We ran r2SCAN+rVV10 on a Hf atom (in C8H25HfN4; bonded to 4 N, and to 2 O of the surface) of reacted Hf(NMe2)4 (turned into C8H26HfN4O (with H2O from the slab, on Ge and O)) on Ge(100)-(2×1) with one OH and one H coadsorbed on each dimer in a non-alternating arrangement along the row (surface concentration Γ = 0.78 nm⁻²) (remark: other products may be lower) and found that its shortest Hf-N bond distance is 2.09 Å, its longest Hf–N bond is 2.45 Å, its distance from Hf to the nearest surface O atom is 2.04 Å, its d_max(Hf–O_surf) is 2.09 Å and its height z (z = 0 at the top heavy atom of the adsorbate-free surface) is 1.2 Å.